crystal	space group	method	theoretical band gap of the free-standing monolayer [eV]
Be2H2(NH2)Br	C2, #5	r2SCAN+rVV10	4.10
B2C13N2	Pc, #7	r2SCAN+rVV10	0.24
AsTeCl	P63mc	vdW-DF-cx	1.76
Si(BO3)Cl	P-3, #147	vdW-DF-cx	6.17